First-principles data

crystal & space group & method & result \\
\hline
CsNaZnTe$_{2}$ & #15 & r²SCAN+rVV10 & Cs-site V$_{zz}$ 4.51 ×10²¹ V/m²; EFG asymmetry parameter η at the Cs site 0.43; unsigned quadrupole coupling constant (QCC) of Cs 0.374 MHz; highest nuclear quadrupole resonance frequency of cesium 0.079 MHz; Na-site V$_{zz}$ 0.75 ×10²¹ V/m²; EFG asymmetry parameter η at the Na site 0.06 \\
RbPaSe$_{2}$S & #123 & r²SCAN+rVV10 & ΔE$_{hull}$ 8 meV per atom; energy of cohesion 4.89 eV atom⁻¹; ρ$_{calc}$ 5.36 g cm⁻³; formation energy with SOC -1.668 eV atom⁻¹ \\
C16H19OP & Pc & r²SCAN+rVV10 & heat of formation -0.14 eV atom⁻¹ \\
Ba$_{2}$CaCu$_{3}$F$_{14}$ & #15 & DFT (r2SCAN) & heat of formation -2.92 eV atom⁻¹ \\
Sr5YSe6 & C2/m & r²SCAN+rVV10 & B$_{0}$ 52 GPa \\
Ti$_{2}$SiC MAX phase & - & DFT (r2SCAN) & NN Ti–C separation 2.11 Å; NN Ti–Si separation 2.68 Å \\
Pd4Te & P-421c & DFT (r2SCAN) & B$_{0}$ 140 GPa \\
Y$_{3}$GaC$_{3}$ & #51 & DFT (r2SCAN) & stiffness coefficient c$_{11}$ 138 GPa; stiffness coefficient c$_{12}$ 48.2 GPa; stiffness coefficient c$_{13}$ 52.0 GPa; stiffness coefficient c$_{22}$ 168 GPa; stiffness coefficient c$_{23}$ 44.2 GPa; stiffness coefficient c$_{33}$ 208 GPa \\